DFT results

According to DFT (PBEsol), Mg2ZnAs2 (P3m1) (-2.25% biaxial strain in the (0001) plane) has a strain energy Es of 9.622 meV/atom and a ⟨σ∥⟩ (tension positive) of -3.538 GPa. According to B1WC, delafossite AgAlO2 (R-3m, no. 166) ((10-10)-plane biaxial strain: +1.6%) has a strain energy Es of 7.118 meV/atom and a ⟨σ∥⟩ (tension positive) of 6.763 GPa. According to vdW-DF, ZrSi2C3 (Imm2, no. 44) (ε = +3% along [010], all other strain components zero) has a strain energy Es of 10.71 meV/atom and a stress along the uniaxial loading direction (positive for tension) of 8.726 GPa. According to PET-OMat-S (machine-learned potential), alpha-BiFeO3 ((10-10)-plane biaxial strain: -2%) has a strain energy Es of 5.398 meV/atom and a ⟨σ∥⟩ (tension positive) of -3.441 GPa. According to DFT (PBEsol), SiN2 (Pa-3, no. 205) ((001)-plane biaxial strain: +1.2%) has a strain energy Es of 5.263 meV/atom and a ⟨σ∥⟩ (tension positive) of 9.360 GPa. According to r²SCAN+SOC, cotunnite HfO2 (Pnma, no. 62) ((001)-plane biaxial strain: -1.2%) has a strain energy Es of 4.179 meV/atom and a ⟨σ∥⟩ (tension positive) of -5.762 GPa. According to DFT (PBEsol), CsIrTe2 (R-3m, no. 166) (under uniaxial strain of +2.25% in the [0001] direction) has a strain energy Es of 2.124 meV/atom and a stress along the uniaxial loading direction (positive for tension) of 1.008 GPa. According to optB88-vdW, SnS2 (R-3m) (+3% uniaxial strain along [1-100]) has a strain energy Es of 6.327 meV/atom and a stress along the uniaxial loading direction (positive for tension) of 2.815 GPa. At the r²SCAN+D3(BJ) level, Fr2CdH4 (I4/mmm, no. 139) (shear strain of +1.8% between the [001] and [110] directions) shows a strain energy Es of 0.139 meV/atom and a shear stress of 0.120 GPa. At the r2SCAN meta-GGA level, InGaAlAs3 (P3m1, no. 156) (ε = +3% along [0001], all other strain components zero) shows a strain energy Es of 9.170 meV/atom and a stress along the uniaxial loading direction (positive for tension) of 3.945 GPa. According to r²SCAN0, Ag2HgGeS3Te (Cm, no. 8) ((001)-plane biaxial strain: +1.5%) has a strain energy Es of 1.822 meV/atom and a ⟨σ∥⟩ (tension positive) of 0.776 GPa. According to vdW-DF-cx, HfSnPt2Se8 (P2/m, no. 10) (under uniaxial strain of +1.2% in the [100] direction) has a strain energy Es of 0.915 meV/atom and a stress along the uniaxial loading direction (positive for tension) of 1.040 GPa. At the PET-OMAD-S (machine-learned potential) level, InGa6As5Sb2 (Imm2, no. 44) ((001)-plane biaxial strain: -1%) shows a strain energy Es of 1.323 meV/atom and a ⟨σ∥⟩ (tension positive) of -0.858 GPa. According to Stillinger-Weber (force field), CdHg2ZnTe4 (P-4m2) (-2% biaxial strain in the (110) plane) has a strain energy Es of 4.548 meV/atom and a ⟨σ∥⟩ (tension positive) of -1.146 GPa. According to DFT (PBEsol), Ba2Lu2O5 (P4/mmm, no. 123) ((001)-plane biaxial strain: -3%) has a strain energy Es of 22.69 meV/atom and a ⟨σ∥⟩ (tension positive) of -7.205 GPa. According to r²SCAN+rVV10, Mg2Al2Te4Se (P-3m1, no. 164) (ε = +1% along [1-100], all other strain components zero) has a strain energy Es of 0.669 meV/atom and a stress along the uniaxial loading direction (positive for tension) of 0.751 GPa.